Simulation summary

SrLa4Ag5 (P4/mmm) by r²SCAN => width of the energy range where the principal components of Re ε differ in sign 0.00 eV, average interband contribution to Im(ε) in the 800–2500 nm range 27
Ca2Ir2Ga (Immm) by r²SCAN => calculated VBM–CBM gap 0.0 eV
SrCrAsO6 (P312) by r2SCAN+U => Vzz(O) 6.72 ×10²¹ V/m², O-site field-gradient asymmetry parameter 0.71, absolute value of the nuclear quadrupole coupling constant of oxygen 4.16 MHz, highest-frequency O NQR line 1.15 MHz
Ba2MnHfO6 (Fm-3m) by r2SCAN+U => electron effective mass m* 2.70 m0
Cs2GaTiBr6 (Immm) by HSE => maximum magnitude of the atomic-sphere moment μ(Ti) 0.88 μB
PtSnSi (R-3m) by r²SCAN => bare conduction-electron plasma energy Ep 7.15 eV, lowest of the three principal unscreened plasma energies 5.49 eV, lowest plasmon frequency 17.17 eV, −Re(ε)/Im(ε) at a wavelength of 633 nm 1.0, fraction of incident sunlight absorbed by an opaque specimen 27 %, luminous transmittance T_lum for a 10 nm thin film 32 %
Mg6RhPt2 (P-3m1) by r²SCAN => colour parameter L* 80, colour parameter a* 2, colour coordinate b* 1, chroma (C*ab) 3
ThNiSnH2 (P63/mmc) by HSE => calculated band gap with SOC 0.00 eV